{"compound": "BN", "space_group": "F-43m", "system": "recoiling N atom, bonded to 4 B, 184-atom cell at 0 K, kicked about 3° off [100], 52° from pointing at a bonded neighbour, on a line that passes 0.2 Å from the N atom 3.6 Å ahead, one trajectory after a recoil of 29.7 eV", "method": "PBEsol on r2SCAN geometries", "remark": "not checked against measurements", "stored energy E_stored of the displacement damage after structural relaxation [eV]": 14.84}